- BaCd4Ge2 (211) [P4_2/mnm]: r²SCAN surface energy σ 0.55 J/m^2